Computed values

r2SCAN+D3(BJ)-ATM predicts that NaAlH4 (space group Cmcm) has a direction-averaged optical dielectric constant of 2.720 and a direction-averaged n(0) of 1.649.